DFT results

| formula | symmetry | case | functional | remark | density of states within about 0.4 eV of the Fermi energy [states/eV per atom] |
|---|---|---|---|---|---|
| ZrTiTa2N4 | Pmm2 | Hf substituting for Zr, under -1% of biaxial strain in the (001) plane (on the ordered crystal's own axes), 1 in 4 | TPSS | - | 0.353 |
| Mg5Ag4Cu | P4/mmm | - | AM05 | doubtful | 0.273 |